First-principles data

crystal & symmetry & functional & mean electron mass [electron masses] \\
\hline
SnSiO4 & P21 & DFT (PBE) & 0.60 \\